compound & symmetry & system & theory & remark & result & expt. \\
\hline
TiAl2 & No. 59 & - & PBEsol+DMFT & - & largest lasting moment of a d shell in the paramagnet 0.180 μB; largest instantaneous moment of a d shell 1.663 μB; mass enhancement of the quasiparticles 1.142 & - \\
ScFeAl5 & No. 123 & substitutional osmium impurity at the iron site (Os_Fe), 1/4 substitution & PBEsol & - & density of states within about 0.4 eV of the Fermi level 0.417 states/eV per atom & - \\
MgV5Ru6 & No. 71 & (001) slab, 18.9 Å thick layer & HSE12s & doubtful: it includes the strain energy of another functional's geometry & surface energy 3.0 J/m2 & - \\
KMgAgSe2 & No. 67 & neutral potassium antisite on the silver site (K_Ag), vs. pure elements, 30 atoms/cell & PET-MAD-S 1.6 (machine-learned potential) & - & formation energy -1.3 eV & - \\
Ba2Pd6BSb & No. 12 & neutral boron interstitial (B_i), vs. pure elements, 30 atoms/cell & BEEF-vdW & doubtful: it includes the strain energy of another functional's geometry & formation energy 1.2 eV & - \\
CoNi3Cu6 & No. 5 & - & HSE06 & - & computed band gap 0.0 eV & - \\
Co3Zn & No. 166 & (10-10) slab, 4.3 Å thick layer & PBEsol & - & net magnetic moment 1.2 μB/atom & - \\
RbAgSiF6 & No. 149 & neutral rubidium interstitial (Rb_i), vs. pure elements, 27 atoms/cell & vdW-DF-C09 & - & formation energy -1.6 eV & - \\
MgTiIrPt & No. 119 & (100) slab, 4.1 Å thick layer & r2SCAN & - & mean distance to the nearest neighbour 2.590 Å; distance between the film's outermost nuclei 2.939 Å; shortest distance between two atoms 2.502 Å & - \\
Mg2CdZn2Te5 & I-4m2 & Sb substituting for Mg, 1 in 6 & r2SCAN & - & net spin moment of the cell 1 μB; largest spin moment on one atom 0.364 μB & - \\
KV5S8 & C2/m & neutral V vacancy (site 2 of 3), 28-atom cell & PBEsol & - & mean outward shift of the defect site's first shell of neighbours -0.054 Å; largest shift of a host atom 0.193 Å & - \\
CaZnAsCl & - & substitutional sulfur impurity at the chlorine site (S_Cl) in a sheet, 1/8 substitution & r2SCAN & doubtful: the moment doesn't fit the electron count, so bands are partly filled on this k-mesh & net spin moment of the cell 0.556 μB; largest spin moment on one atom 0.055 μB & - \\
Ca3Gd4O9 & No. 146 & substitutional bismuth impurity at the calcium site (Bi_Ca) (site 3 of 3), 1/6 substitution & r2SCAN & doubtful: it includes the strain energy of another functional's geometry & substitution energy 5.1 eV & - \\
Cs2ThI4Br2 & No. 139 & - & PBEsol & doubtful: the cell and its end members may not have kept one structure & energy of mixing from Cs2ThI6 and Cs2ThBr6 in the Fm-3m structure 1.692 meV/atom & - \\
UFeSi & No. 62 & - & HSE06 & - & computed band gap 0.0 eV & - \\
HfZrC & P3m1 & O substituting for C, 1 in 9 & vdW-DF2 & - & density of states within about 0.4 eV of the Fermi level 0.822 states/eV per atom & - \\
BaH2At & No. 8 & substitutional bromine impurity at the astatine site (Br_At) (22-fold site), 1/8 substitution & PBEsol & - & lattice constant a 6.497 Å; lattice constant b 6.529 Å; lattice constant c 10.38 Å; mean distance from the doped site to its 22 nearest neighbours 4.113 Å; change in volume per atom -0.872 % & - \\
Ba3MnN3 & P63/m & - & optB88-vdW & - & density of states within about 0.4 eV of the Fermi level 0.477 states/eV per atom; spin polarisation near the Fermi level 50.47 %; largest spin moment on one atom 0.837 μB & - \\
Sr2Cu3O5 & No. 65 & (100) slab, 3.9 Å thick layer & r2SCAN & - & surface energy 1.1 J/m2 & - \\
Al6PAs3Sb2 & No. 6 & neutral phosphorus antisite on the arsenic site (P_As) (site 1 of 3), 24 atoms/cell & r2SCAN & - & mean outward shift of the defect site's first shell of neighbours -0.054 Å; largest shift of a host atom 0.067 Å & - \\
Sc5CN4 & No. 87 & neutral vacancy on the scandium sublattice (V_Sc) (next to 2 C and 4 N), 30 atoms/cell & r2SCAN & - & mean outward shift of the defect site's first shell of neighbours 0.133 Å; largest shift of a host atom 0.165 Å & - \\
SnZrBr6 & No. 12 & sheet, 2-layer-thick film & rVV10 & - & electron affinity 4.6 eV & - \\
anticotunnite dimagnesium silicide & - & (010) slab, 6.3 Å thick layer & PET-OMat-S (machine-learned potential) & - & surface energy 0.9 J/m2 & - \\
Rh2O3(II)-type indium sesquioxide & - & - & r2SCAN & - & computed smallest direct gap 1.551 eV & In2O3 (cubic, Ia-3): band gap 2.8 eV (direct) \\
CuIrGeS4 & No. 74 & neutral iridium antisite on the germanium site (Ir_Ge), 28 atoms/cell & r2SCAN & doubtful: the moment doesn't fit the electron count, so bands are partly filled on this k-mesh & net spin moment of the cell 0.659 μB; largest spin moment on one atom 0.054 μB & - \\
cadmium diphosphate (Cd2P2O7) & No. 2 & neutral vacancy on the phosphorus sublattice (V_P) (site 1 of 2), 44 atoms/cell & r2SCAN+D4 & - & net spin moment of the cell 1 μB; largest spin moment on one atom 0.329 μB & - \\
Pd4Au5 & No. 139 & (100) slab, 12.8 Å thick layer & r2SCAN & - & surface energy 1.6 J/m2 & - \\
ZnGeH6 & No. 148 & substitutional copper impurity at the zinc site (Cu_Zn), 1/4 substitution & PBEsol+SOC & - & density of states within about 0.4 eV of the Fermi level 0.093 states/eV per atom & - \\
BaMgAu & No. 129 & (100) slab, 13.4 Å thick layer & HSE06 & doubtful & density of states within about 0.2 eV of the Fermi level 0.696 states/eV per atom & - \\
Ag2CuIn4 & No. 12 & - & BEEF-vdW & - & density of states within about 0.2 eV of the Fermi level 0.383 states/eV per atom & - \\
ordered Sn0.75Si0.25O2 & No. 10 & - & r2SCAN & - & mean electronic relative permittivity 3.943; long-wavelength refractive index (mean over directions) 1.986 & - \\
Fe2PtNi6 & No. 12 & - & PBEsol & - & formation energy -0.1 eV/atom & - \\